Computed values

Compound, System, Method, Remark, NQCC C_Q for ¹⁷O [MHz], Quadrupole asymmetry parameter η
amorphous InGaZnO4 quenched at 270 K/ps, "O atom (bonded to 2 Ga and 1 Zn; 3.53 Å from the defect) at interstitial H (charge -1; as a hydroxyl; nearest metals In at 2.7 Å, In at 2.8 Å, Ga at 3.2 Å, In at 3.5 Å and Zn at 3.5 Å)", r2SCAN meta-GGA, "such values missed their lab check; a learned potential made the glass; it may ionize in a larger cell; metals trap two of the electrons, and in HSE06 such forms are almost never as stable as charge +1", 4.75, 0.69